Computed values

We ran r2SCAN+rVV10 on C11H9F2NO3 in P21 and found that its field gradient Vzz (N) is -8.88 ×10²¹ V/m², its field gradient's asymmetry (N) is 0.18, its quadrupole coupling size (N) is 4.39 MHz and its highest NQR line (N) is 3.49 MHz. We ran DFT (r2SCAN) on Ag3GeI2F6 in C2/m, No. 12 and found that its field gradient Vzz (Ge) is 1.04 ×10²¹ V/m², its field gradient's asymmetry (Ge) is 0.12, its quadrupole coupling size (Ge) is 4.92 MHz, its highest NQR line (Ge) is 0.818 MHz, its field gradient Vzz (I) is -30.5 ×10²¹ V/m² and its field gradient's asymmetry (I) is 0.16. When SrPd2SnSb in P4/nmm, No. 129 is calculated with DFT (r2SCAN), the field gradient Vzz (Sb) is 4.30 ×10²¹ V/m², the field gradient's asymmetry (Sb) is 0.00, the quadrupole coupling size (Sb) is 56.4 MHz and the highest NQR line (Sb) is 16.9 MHz. We ran DFT (r2SCAN) on CuInTiS4 in Imma, No. 74 and found that its field gradient Vzz (Cu) is -0.97 ×10²¹ V/m², its field gradient's asymmetry (Cu) is 0.99, its quadrupole coupling size (Cu) is 5.14 MHz, its highest NQR line (Cu) is 2.96 MHz, its field gradient Vzz (In) is 7.95 ×10²¹ V/m² and its field gradient's asymmetry (In) is 0.09.